Computed values

Crystal, Space group, Case, Theory, Remark, Average DOS within approximately ±0.4 eV of the Fermi level [states/eV per atom]
Cu3In2, P-3m1, "neutral In vacancy, 45-atom cell", r²SCAN+D3(BJ)-ATM+SOC, doubtful, 0.240
YCu3P2, P-1, "neutral Y vacancy, 24-atom cell", PBEsol, -, 0.233
MoWGeSi3, "P4/mmm, #123", "Nb dopant on a W site (next to 2 Ge and 8 Si), 1 of 8 replaced", r²SCAN, -, 0.165
alpha-Ti3C2Si, -, "Pd dopant on a Si site, 1 of 8 replaced", r²SCAN, -, 0.333